Simulation summary

* La2NiSn6 [Amm2, No. 38]: DFT-r2SCAN ΔH_f -0.57 eV/atom